Simulation summary

| Compound | Space group | Theory | V/N [Å3/atom] |
|---|---|---|---|
| Ra2NdFeO5 | P21/c | r²SCAN+U | 18.3 |
| LiTbO2 | Pnma | HSE | 12.6 |
| ScCuSi | Pnma | GGA-PBE | 15.8 |
| KNaLu2Te4 | R-3m | r²SCAN+rVV10 | 31.8 |